{"formula": "KBaBiTeO6", "sg": "#129", "xc": "HSE06", "calculated band gap [eV]": 2.65}
{"formula": "BeGeF4", "sg": "#146", "xc": "HSE06+D3", "calculated band gap [eV]": 6.54}
{"formula": "V6OsSi", "sg": "#200", "xc": "r²SCAN", "calculated band gap [eV]": 0.00}
{"formula": "CsLuBiF7", "sg": "#74", "xc": "HSE06", "calculated band gap [eV]": 6.43}
{"formula": "Fe(OH)Cl2·H2O", "sg": "P1", "xc": "r²SCAN", "calculated band gap [eV]": 1.89}
{"formula": "CsBaLa3Sb2TeSeS", "sg": "R3m", "xc": "HSE06", "calculated band gap [eV]": 0.76}
{"formula": "Sr3PF3", "sg": "#221", "xc": "r2SCAN+rVV10", "calculated band gap [eV]": 1.98}
{"formula": "CsZn4P3", "sg": "#123", "xc": "HSE06", "calculated band gap [eV]": 0.89}
{"formula": "PdSeS", "sg": "#2", "xc": "vdW-DF3-opt2", "calculated band gap [eV]": 0.23, "experiment": "PdSeS (PdS2 type): band gap = 0.65 eV"}
{"formula": "RbNiMn2O6", "sg": "#8", "xc": "r²SCAN", "calculated band gap [eV]": 0.83}
{"formula": "TlLuS2", "sg": "#194", "xc": "HSE06", "calculated band gap [eV]": 1.72}
{"formula": "TlHgCl2", "sg": "#139", "xc": "r2SCAN+rVV10", "calculated band gap [eV]": 2.01}